Calculated properties

Ba4Zn2PNAs2 in Pm, -0.5% biaxial strain in the (001) plane; r2SCAN (remark: doubtful); electron effective mass 0.34 electron masses
SeO3 in Ama2; HSE06+D3; density 3.435 g/cm³; mean distance to the nearest neighbour 1.627 Å; lattice constant a 5.188 Å; lattice constant b 9.447 Å; lattice constant c 5.010 Å; mean distance from the Se site to its 2 nearest neighbours 1.579 Å; vs observed: SeO3 (tetragonal, P-421c): density = 3.44 g/cm³ (298 K)
HfCoPdIn in P42/mmc; MACE-MPA-0 (machine-learned potential); volume 16.5 Å³ per atom
Ti6CuRhPt4 in Pmmm; PBEsol (remark: doubtful: it relaxed to a cell whose proportions differ from the given one's by over 8%); density of states within about 0.4 eV of the Fermi level 1.026 states/eV per atom; energy relative to the I4/mmm order -0.252 meV/atom